Calculated properties

According to GGA-PBEsol, InY8Sb3Te4 in R-3m has a computed band gap of 0.0 eV.
At the CAM-B3LYP level, Zn3SiS2F6 in P-3m1 shows a computed band gap of 7.6 eV.
According to HSE, PbS in I4/mmm has a computed band gap of 0.9 eV. Experimentally, PbS (rock salt) has a band gap of 0.4 eV (end member of PbS-SrS alloy series).
At the HSE level, Pd2Pt5Cd in I4/mmm (under +3.6% shear between [001] and [100]) shows a computed band gap of 0.0 eV.
According to GGA-PBEsol, NpCu4Al8 in I4/mmm (+3% biaxial strain in the (001) plane) has a computed band gap of 0.0 eV.
According to SCAN, GaAl4As4Sb in Imm2 (+1.5% biaxial strain in the (001) plane) has a computed band gap of 1.2 eV.
According to mBEEF, V4FeTe4 in I4/m (remark: doubtful: the gap is so narrow that the bands may be crossed or inverted) has a computed band gap of 0.0 eV.
According to HSE, Ga3PAsSb in P3m1 has a computed band gap of 0.3 eV.